DFT-PBE gives TeSe3O12 (P-1) a calculated band-gap energy of 0.70 eV.
DFT-PBEsol gives a neutral H interstitial in GaInN2 (P3m1) (36-atom cell) a max. displacement of host atoms of 0.588 Å.